DFT results

r2SCAN with HSE06 band edges gives a sodium dopant on a carbon site (Na_C) in 3C-SiC (space group F-43m, No. 216) (remark: an unsure finite-size correction; such peaks were too low in GaN) a peak emission energy E_em for electron capture at charge +3 (if radiative) of 0.57 eV. r2SCAN+rVV10 predicts that a shorted capacitor of polar (Pca21) ZrO2 (111) between N-ended MoN(0001) electrodes (6 cation planes thick, NiAs-type MoN strained to fit the film, abrupt single-domain model, polarization counted from cubic fluorite) (remark: not checked against measurements) has a lowest eigenvalue of the in-plane strain tensor of the electrode matched to the film (tension positive) of -5.0 % and an upper principal value of the electrode's lattice-mismatch strain when fitted to the film (positive if stretched) of -2.5 %. HSE06 on r2SCAN+rVV10 geometries predicts that Si:HfO2 in the antipolar Pbca phase, 6.25 cation% Si (in-plane lattice fixed to the polar phase's (001) plane at -2% biaxial strain, most stable orientation of this phase, one Hf30Si2O64 special quasirandom structure) (remark: not checked against measurements) has an offset of the highest occupied level from that of the polar Pca2_1 film, aligned at the anions of 0.08 eV and a ΔE_C relative to the polar Pca21 film (aligned at the anions) of -0.30 eV. rev-vdW-DF2 on r2SCAN+rVV10 geometries predicts that the reaction In-O + H2O → In-OH + H-O of one molecule with one In-O bond in amorphous phase of InGaZnO4 (at one 2.09 Å bond picked as typical, with the attacked In bonded to 5 O, and the leaving O to 1 Ga, 1 Zn and 1 In at angles of 102° and 137° to the bond) (remark: the same calculation in r2SCAN+rVV10 missed its lab check on reaction energies; a learned potential made the glass; other bonds change too; the search is unsure in glasses with a metal; the attacked bond doesn't fully break; the search may have missed a lower form) has a ΔE_rxn (vs. free molecule + empty glass, negative = favourable) of 1.30 eV. PBEsol + a wind-force scattering model predicts that a single Si self-diffusion hop by the vacancy mechanism in orthorhombic RhSi (space group Pnma, No. 62) (d = 3.62 Å, Δ(x, y, z) = (0.13, -0.5, -0.5) in fractional coordinates) (remark: the same calculation in r2SCAN missed its lab check; may be far off, as the crystal has few carriers; its sign is often wrong in transition metals) has a wind effective charge–resistivity product K for current along the hop direction (negative if the atom is pushed with the electrons) of 524 uOhm cm. PBE0-D3(BJ) gives the gas-phase reaction PH2(iBu) → PH + isobutane (remark: not checked against measurements; the products need a change of spin) a one-step activation enthalpy at 298 K of 256.7 kJ mol⁻¹ and a S_TS − S_reactants at 298 K and 1 bar, single step of 8 J/(mol K). HSE06 predicts that the zinc-carbon pair (Zn_Si–C_Si) in Si (charge -1, spin 1/2, about Cs symmetry, nucleus: Si with 4 Si at 2.36 to 2.38 Å, 3.9 Å from the atom with the most spin, mean of 2 alike) (remark: the isotropic part lacks core polarization) has a ²⁹Si Fermi contact term of -17.8 MHz and an anisotropic ²⁹Si hyperfine constant b (A∥ = a + 2b) of -4.63 MHz. HSE06 on r2SCAN+rVV10 geometries gives a free-standing (001) film of 6 cation layers cut from tetragonal (P42/nmc) Hf0.5Zr0.5O2 (indexed on a 3.6 × 3.6 × 5.2 Å cell, Hf and Zr in alternate planes, with 2 HCl taken up on each face per 26 Å² cell) (remark: not checked against measurements) a surface energy σ (mean of both faces, relative to the crystal and free HCl at 0 K) of -0.08 J m-2, a relative energy ΔE taking the bulk m-phase (P21/c) and isolated HCl at 0 K as zero of 102.9 meV per cation, a parent bulk phase energy with the monoclinic (P21/c) bulk set to zero of 124.3 meV per cation and a binding energy per adsorbed HCl relative to the pristine film (negative for favorable binding) of -1.103 eV. PBE0-D3(BJ)/SMD//B3LYP-D4 gives the aqueous cleavage of the Ge-H bond of GeH(GeH3)2-H (a cluster model of germanium) by OH⁻ with N(CH3)4⁺ (3 more waters included explicitly, 1 mol dm⁻³ etchant with its components already associated, proceeds directly with no adduct) (remark: this method missed its lab check; rough, as its top isn't a saddle; ωB97M-V's barriers for Ge and SiGe are far above those from measured etch rates) an overall free-energy barrier ΔG‡ (25 °C, largest climb from the reactants or any earlier minimum) of 111.5 kJ mol⁻¹ and a per-bond log10 TST rate (rate in s⁻¹) for 1 M preassociated etchant at T = 25 °C of -6.7. r2SCAN on r2SCAN+rVV10 geometries predicts that a Si atom (in ClH2Si; bonded to 2 H and Cl, and to O of the surface) of the adsorbed product of the step O-H* + SiH2Cl2 → O-SiH2Cl* + HCl on hydroxylated α-Al2O3(0001) (15.3 bridging OH/nm²) (adsorption density 0.73 nm⁻²) (remark: the product may have lower forms) has a ground-state Bader charge of Si of 2.87 e, a Bader charge on Si in the core-hole state, including the charge of the hole of 2.36 e and an increase in the adsorbate's Bader electron population with the core hole (an overestimate of the charge transfer) of 0.32. r2SCAN + T-matrix and Boltzmann transport gives a carbon dopant on an oxygen site (C_O) in monoclinic HfO2 (O site with CN = 3, q = -2, defect conc. 1E20/cm3, excl. free-carrier scattering) (remark: this method missed its lab check on dopants that give free carriers; the defect's scattering is probably a little low; the host's anharmonic force constants fit less well than usual) a ⟨τ_ph-def⁻¹⟩ at 1.5 THz (IFC perturbation only) of 3.1 ns⁻¹, a ⟨τ_ph-def⁻¹⟩ at 2 THz (IFC perturbation only) of 15 ns⁻¹, a ⟨τ_ph-def⁻¹⟩ at 3 THz (IFC perturbation only) of 66 ns⁻¹, a ⟨τ_ph-def⁻¹⟩ at 4 THz (IFC perturbation only) of 54 ns⁻¹, a ⟨τ_ph-def⁻¹⟩ at 6 THz (IFC perturbation only) of 66 ns⁻¹ and a ⟨τ_ph-def⁻¹⟩ at 8 THz (IFC perturbation only) of 87 ns⁻¹. PBE0-D3(BJ)/SMD//B3LYP-D4 predicts that the HF-assisted H2O2 oxidation of the Si-Si bond of the Si model cluster SiH(SiH3)2-SiH3 in aqueous solution (3 further explicit waters, etchant at 1 mol/L, its parts already together, an alternative to the lowest path found, one-step oxidation) (remark: this method missed its lab check) has an overall free-energy barrier ΔG‡ (25 °C, largest climb from the reactants or any earlier minimum) of 116.9 kJ mol⁻¹.